According to r2SCAN+rVV10, the ligand transfer O* + BBr3 → O-BBr2* + Br*, which hands Br to a top In atom (originally bonded to 5 O) on clean In<sub>2</sub>O<sub>3</sub>(111), bixbyite (D5_3) structure (in-plane supercell area: 1.78 nm2) (remark: the saddle covers only a later part of the step) has a r(Br-In) at the TS, bond formed of 4.67 Å, a r(B-O) at the TS, bond formed of 1.35 Å, an interatomic B-Br distance in the activated complex (bond cleaved by the reaction) of 2.76 Å and a ν<sub>imag</sub> of the transition state (lower bound) of 81 cm^-1.